Computed values

EV93 predicts that rhombohedral Sc3Fe2Ru6Ni (space group R-3m) has a density of states within about 0.4 eV of the Fermi energy of 1.087 states/eV per atom, a spin polarisation of the electronic states near the Fermi level of -21.83 % and a maximum site-projected spin moment of 2.264 μB.